Simulation summary

With DFT (PBEsol), we obtain for HfO2 (polar orthorhombic Pca2₁) doped with Be on 3.12% of the cation sublattice and charge-balanced by vacancies on 1.56% of O sites (clamped to the polar phase's (001) plane at 0% biaxial strain, in its own lowest orientation, one quasi-random Hf31BeO63 cell) (remark: not checked against measurements) a computed band gap (counting any defect levels) of 3.82 eV.

With r2SCAN+rVV10, we obtain for ZrO2 (polar orthorhombic Pca2₁) doped with Be on 3.12% of the cation sublattice and charge-balanced by vacancies on 1.56% of O sites ((001) film at +2% biaxial strain, one quasi-random Zr31BeO63 cell) (remark: not checked against measurements) a computed band gap (counting any defect levels) of 4.02 eV.